Task: estimate the HSE06 result for AlCd2NS2 [Cmc2_1] (in the Zn2AlNS2 lattice).
Answer: ⟨dNN⟩ 2.029 Å and mean first-shell distance ⟨R⟩ for the Cd site 2.113 Å

Task: estimate the MACE-MPA-0 (machine-learned potential) result for HgCd2MgS4 [I-42m] (ε_[100] = +1.6%, uniaxial).
Answer: V/N 25.7 A^3/atom

Q: What does HSE06 give for SnAl2BaO6 [P4/mmm] (external pressure of 12 GPa)?
A: The calculated direct gap Eg,dir is 1.147 eV.

Task: estimate the PBEsol result for TaPd [P4/nmm] (-1.5% biaxial strain in the (001) plane).
Answer: density of states within about 0.2 eV of the Fermi energy 0.536 states/eV per atom, average Fermi velocity 4.567 10⁵ m/s, energy relative to the unstrained structure 7.790 meV per atom and average in-plane normal stress (+ tensile, − compressive) -4.796 GPa

Task: estimate the r²SCAN+SOC result for ZnLi3Ir8Ge4 [I4/mmm].
Answer: ΔEf -0.22 eV atom⁻¹

Task: estimate the SCAN+rVV10 result for Zr2N2Te [P-3m1] (remark: doubtful: it includes the strain energy of another functional's geometry).
Answer: ΔEf -1.70 eV atom⁻¹

Q: What does LDA give for AlIn4P4Sb [Imm2] (external pressure of 2 GPa) (remark: doubtful)?
A: The directional harmonic mean hole mass ⟨1/mh*⟩⁻¹ is 0.123 mₑ.

Q: What does WC give for Zn3Mg2S2Te3 [R3m]?
A: The directional harmonic mean hole mass ⟨1/mh*⟩⁻¹ is 0.293 mₑ.

Task: estimate the r2SCAN result for CuCoAgIr [P3m1] (in the IrRhCoCu lattice).
Answer: calculated Eg 0.00 eV

Task: estimate the HSE06 result for NiPt7 [Fm-3m] (remark: doubtful).
Answer: longitudinal sound velocity vl (polycrystalline) 4.415 km s⁻¹, polycrystalline transverse sound velocity 2.040 km s⁻¹ and elastic Debye temperature θD 278.7 K

Task: estimate the SOGGA11 result for AlCu2Co3 [C2/m] (remark: doubtful: it includes the strain energy of another functional's geometry).
Answer: ΔEf 0.04 eV atom⁻¹

Q: What does r²SCAN+rVV10 give for SiSe2 [P2_1/c]?
A: The calculated direct gap Eg,dir is 2.660 eV.

Q: What does r2SCAN give for SrSiF [R-3m]?
A: The ΔEf is -2.30 eV atom⁻¹.

Q: What does HSE12 give for BaTiP2 [Cmcm] (on the lattice of BaTiAs2)?
A: The calculated Eg is 0.00 eV.

Task: estimate the N12 result for PtZrHfS6 [P3m1].
Answer: directional harmonic mean hole mass ⟨1/mh*⟩⁻¹ 0.940 mₑ

Q: What does HSE06 give for 2H-VTe2 [P63/mmc]?
A: The magnetic moment is 0.33 Bohr magnetons per atom.

Q: What does r2SCAN give for LuGeSi [Cmcm]?
A: The elastic Debye temperature θD is 336.9 K.

Q: What does r²SCAN+rVV10 give for PdIn5 [P4/mmm]?
A: The V/N is 24.6 A^3/atom.

Q: What does PET-OMAD-S (machine-learned potential) give for BePb2SSe2 [I4mm]?
A: The lowest optical phonon frequency at Γ (imaginary shown as negative) is -312.5 1/cm.

Q: What does r2SCAN give for La2Au2Cu [C2/m]?
A: The ΔEf is -0.70 eV atom⁻¹.

Task: estimate the HSE06 result for TiSiO4 [Pmmm] (under biaxial strain of -3% in the (001) plane, other dimensions fixed).
Answer: calculated direct gap Eg,dir 2.912 eV

Task: estimate the PET-MAD-S 1.6 (machine-learned potential) result for GaPt2Hg2 [Immm].
Answer: V/N 19.0 A^3/atom

Q: What does r2SCAN give for BaRhO6I [P312] (at 10 GPa) (remark: doubtful: two programs disagree under PBEsol)?
A: The V/N is 14.0 A^3/atom.

Task: estimate the HSE12s result for Heusler SnCo2V (remark: doubtful: the cell isn't fully relaxed).
Answer: calculated Eg 0.00 eV